[r2SCAN+rVV10] 2-butyne adsorbed on α-cristobalite SiO2(101) with 4.9 single silanols per nm², intact molecule, surface coverage 0.61 nm^-2: shortest nonbonded distance from adsorbate C to surface H = 2.12 Å